Computed values

| compound | symmetry | system | functional | E_strain [meV atom⁻¹] | average in-plane stress (tensile positive) [GPa] |
|---|---|---|---|---|---|
| pyrochlore Lu2Ti2O7 | Fd-3m | +0.5% biaxial strain in the (001) plane | r2SCAN meta-GGA | 0.743 | 2.081 |
| Al3P2As | P3m1 | +0.75% biaxial strain in the (0001) plane | GFN1-xTB (tight binding) | 1.083 | 1.056 |